| formula | symmetry | system | method | result |
|---|---|---|---|---|
| KInS2 | R-3m | - | r2SCAN meta-GGA | ρ 3.77 g/cm³; decomposition energy (negative if stable) 35 meV/atom |
| BaSrBe4N4 | P4/m | - | HSE06 hybrid DFT | calculated band gap 1.6 eV |
| K2BaGe2Te2O12 | P-3 | - | vdW-DF-cx | calculated band gap 3.0 eV |
| Zn2(Se2O4)(SeO3) | P1 | gap: G0W0 | the Bethe-Salpeter equation (on r2SCAN's bands) | lowest singlet exciton binding energy from the Bethe–Salpeter equation 0.540 eV; splitting between the lowest singlet and the lowest bright exciton 0.000 meV; offset above S_1 of the lowest singlet exciton that is not optically dark 0.000 meV; total oscillator strength density of the lowest-lying bright exciton 1.98 per nm³; oscillator strength of the first bright exciton along its strongest polarization direction 5.9 per nm³; ΔE_ST 1453.7 meV |
| Bi2Te2S | C2/m | temperature: 300 | Boltzmann equation in PET-OMAD (on a structure that the potential relaxed and DFT didn't) | mean LTC at 300 K (phonon Boltzmann equation, machine-learned force field) 1.20 W/mK; MLIP-BTE lattice thermal conductivity κ_L in the best-conducting direction at 300 K 1.90 W/mK; min. principal κ_L (300 K, BTE, MLIP) 0.70 W/mK; ratio of κ_L along the most conductive direction to that along the least conductive at 300 K (Boltzmann transport, ML interatomic potential) 2.52; Tr(κ_L)/3 of the isotope-pure crystal at 300 K from the phonon Boltzmann equation with an ML interatomic potential 1.20 W/mK; mean ratio of phonon linewidth to phonon frequency at 300 K from the Boltzmann equation with MLIP force constants 2.4 % |
| zirconium silicon telluride (ZrSiTe) | P4/nmm | wavelength: 633, thickness: 10 | GGA-PBE | minimum plasma frequency over polarization directions 1.16 eV; R at 633 nm 38 %; −ε′/ε″ (633 nm) 0.00; CIELAB L* 71; a* (redness/greenness) -4; CIE b* 0.00 |
| K2Cd2O3 | P21/c | - | HSE06 hybrid DFT | magnetic moment per atom 0.0 μB per atom |
| Zr2I3Cl | Pmn21 | - | r2SCAN+rVV10, averaged at 300 K | direction-averaged hole mass 1.02 m0 |